r2SCAN+SOC run on SrScIn (space group P4/nmm, #129) finished: density of states within about 0.2 eV of the Fermi energy = 0.319 states/eV per atom